Computed values

Crystal  Space group  Method  Result
Si₂GeN₄  P2₁/m, #11  DFT-PBE  density ρ 3.881 g cm⁻³; average nearest-neighbor distance 1.758 Å; a-axis lattice constant 7.792 Å; length of lattice vector b 2.985 Å; lattice constant c 7.824 Å; conventional-cell β 119.7 deg
Zn3CdO4  P-43m  DFT-PBEsol  density ρ 6.021 g cm⁻³; average nearest-neighbor distance 2.008 Å; a-axis lattice constant 4.684 Å; average distance d_avg from Zn to the 4 nearest atoms 1.985 Å; average distance d_avg from Cd to the 4 nearest atoms 2.171 Å
aluminum gallium selenide Al₃GaSe₄  I-42m, #121  DFT-r2SCAN  density ρ 4.073 g cm⁻³; average nearest-neighbor distance 2.557 Å; a-axis lattice constant 7.927 Å; lattice constant c 6.054 Å; average distance d_avg from Al to the 4 nearest atoms 2.911 Å
TaW  Pm-3m  DFT-PBE  density ρ 17.75 g cm⁻³; average nearest-neighbor distance 2.809 Å; average distance d_avg from Ta to the 8 nearest atoms 2.809 Å; average distance d_avg from W to the 8 nearest atoms 2.809 Å